{"formula": "Rh adatom on a free-standing graphene monolayer with one missing C atom", "xc": "RPBE on r2SCAN+rVV10 geometries", "remark": "the same calculation in r2SCAN+rVV10 missed its lab check", "E_bind at the most favourable binding site, free-atom reference, positive when bound [eV]": 7.42, "energy at the top of the pass-through barrier, relative to the atom far from the sheet [eV]": -3.56, "energy change from an adatom on the pristine sheet to the most stable site [eV]": -6.52, "energy relative to an adatom on the pristine sheet at the transition state for passing through [eV]": -2.66}
{"formula": "SiH2(NMe2)2 adsorbed on bare Ge(100), with buckled dimers (p(2×2))", "case": "coverage 0.78 per nm², intact", "xc": "r2SCAN+rVV10", "Bader net charge on the adsorbed molecule or its fragments [e]": 0.17, "adsorption-induced change in vacuum level, ΔE_vac [eV]": -1.37}
{"formula": "amorphous In-Ga-Zn-O (In:Ga:Zn = 2:1:3)", "case": "O atom (bonded to 3 In; to 3 In and 1 Zn without the defect; 2.50 Å from the defect) at interstitial H (charge +1; as a hydroxyl; nearest metals Zn at 2.4 Å, Zn at 2.4 Å, In at 2.7 Å, In at 2.8 Å and In at 2.8 Å)", "xc": "HSE06 on r2SCAN geometries", "remark": "such values missed their lab check; a learned potential made the glass", "¹⁷O C_Q [MHz]": 2.89}
{"formula": "underdense amorphous InGaZnO4 of density 5.24 g/cm³", "case": "O atom (bonded to 2 In and 2 Zn; 3.00 Å from the defect) at interstitial H (charge -1; as H on metal; nearest metals Zn at 1.6 Å, Zn at 2.6 Å, Ga at 2.7 Å, Zn at 3.1 Å and In at 3.1 Å)", "xc": "r²SCAN", "remark": "such values missed their lab check; a learned potential made the glass; usually not the lowest form at this charge", "¹⁷O C_Q [MHz]": -2.34, "asymmetry parameter of the nuclear quadrupole interaction": 0.43}
{"formula": "O-precovered Mo(110) (0.5 ML, 3-fold hollows, 2×1 overlayer)", "case": "reaction N2H4 → NHNH2* + H* (dissociative adsorption), 1.12 nm² cell", "xc": "transition-state theory on rev-vdW-DF2//r2SCAN+rVV10", "remark": "r2SCAN+rVV10 missed its lab check on barriers", "common logarithm of the rate constant in s⁻¹ for the adsorbed reactant to cross the barrier at 100 °C": 6.6, "common logarithm of the rate constant in s⁻¹ for the adsorbed reactant to cross the barrier at 200 °C": 7.9, "common logarithm of the rate constant in s⁻¹ for the adsorbed reactant to cross the barrier at 300 °C": 8.8, "common logarithm of the rate constant in s⁻¹ for the adsorbed reactant to cross the barrier at 400 °C": 9.4}
{"formula": "bare W(110) versus amorphous Si3N4 with 4.3 NH2 and 4.3 NH per nm²", "case": "initial uptake of tetraisopropoxohafnium after the inhibitor bis(dimethylamino)dimethylsilane (100 Pa; a layer with a one-molecule gap in each cell wherever it stays), precursor at 10 Pa", "xc": "transition-state theory on rev-vdW-DF2//r2SCAN+rVV10 (no better than guessing on published processes)", "remark": "this method missed its lab check on sticking probabilities; first steps on ideal surfaces, not a film's selectivity; one patch of a glass that a learned potential made; the slab has a lower form; this approach missed its lab check on selectivity; uptake on W(110) may be too high", "log10 of the W(110)/Si3N4 uptake rate ratio at 150 °C": 0.1, "log10 of the W(110)/Si3N4 uptake rate ratio at 250 °C": 1.6}
{"formula": "substrate-free Hf0.5Zr0.5O2 film with a thickness of 4 cation layers, cut parallel to the (101) plane of the polar Pca21 crystal", "case": "polar axis c, Hf and Zr in alternate planes, with 1 × (OH⁻ added on the positive face and H⁺ added on the negative face) per 37 Å² cell", "xc": "r2SCAN+rVV10", "remark": "not checked against measurements", "mean QTAIM charge of the cations in cation plane 1 from the surface at the positive end of the polarization [e]": 2.61, "mean QTAIM charge of the cations in cation plane 2 from the surface at the positive end of the polarization [e]": 2.66, "mean QTAIM charge of the cations in cation plane 3 from the surface at the positive end of the polarization [e]": 2.67, "mean QTAIM charge of the cations in cation plane 4 from the surface at the positive end of the polarization [e]": 2.60}
{"formula": "the reaction Ta(NH)Cl* → TaNCl* + H* on N-terminated ε-TaN(10-11)", "xc": "harmonic transition-state theory on rev-vdW-DF2", "remark": "this method missed its lab check on barriers", "lg(k_fwd/s⁻¹) at 200 °C": 6.2, "lg(k_fwd/s⁻¹) at 300 °C": 7.4, "lg(k_fwd/s⁻¹) at 400 °C": 8.2, "log10(k_rev/s⁻¹) at 300 °C, per site at unit coverages": 0.6}